- amorphous In-Zn mixed oxide with a molar In-to-Zn ratio of 1:2, O atom (bonded to 2 In and 2 Zn; 3.54 Å from the defect) at interstitial H (charge -1; as a hydroxyl; nearest metals Zn at 2.2 Å, In at 2.5 Å, Zn at 2.5 Å, Zn at 2.6 Å and Zn at 2.7 Å): DFT-r2SCAN (remark: not checked against measurements; a learned potential made the glass; it may ionize in a larger cell; metals trap two of the electrons, and in HSE06 such forms are almost never as stable as charge +1; includes a lasting rearrangement of the glass; without the cell's charged background, about 0.2 eV higher per unit of positive charge; with the core hole its sign may differ) O 1s BE shift (initial state only) vs. mean O BE of the defect-free film 0.41 eV, O 1s BE shift (initial state only, same atom, defective minus pristine) -0.18 eV
- hydrogen interstitial close to the amorphous La$_2$O$_3$/amorphous SiO$_2$ interface, on the a-SiO$_2$ side, 3.5 Å from interface 2, bonds: 1 O at charge +1, 1 Si at charge -1: DFT-r2SCAN (remark: one site in one model; shallow levels aren't counted; includes a wider rearrangement of the stack; its depth differs with its charge) stable defect charge at E$_F$ − E$_V$ = 0, with E$_V$ that of a-La$_2$O$_3$ 1 e, defect charge state with the Fermi level at the conduction band edge of amorphous La$_2$O$_3$ -1 e